DFT results

According to r²SCAN, a lead substitutional on palladium in δ-Pd$_2$Al$_3$ (doped with 8.33% lead) has an a of 4.274 angstrom, a c lattice constant of 5.195 angstrom, an average distance from the dopant site to its 11 nearest neighbors of 2.914 angstrom and a relative change in mean atomic volume of 3.393 %.
At the HSE06 level, Cd$_4$Sn$_2$Se$_3$S$_5$ in No. 6 shows an energy of mixing ΔE$_{mix}$ (reference states: Cd$_2$SnSe$_4$ and Cd$_2$SnS$_4$, both in space group I$\bar{4}$2m) of 2.157 meV atom⁻¹.